{"compound": "Ca3 Ga1 N3", "space_group": "P63/m, hexagonal", "system": "electrons", "method": "r²SCAN with spin–orbit coupling", "Seebeck coefficient (1e+18 cm⁻³ doping, 600 K) [μV/K]": -417, "Seebeck coefficient (1e+19 cm⁻³ doping, 600 K) [μV/K]": -226, "Seebeck coefficient (1e+20 cm⁻³ doping, 600 K) [μV/K]": -79}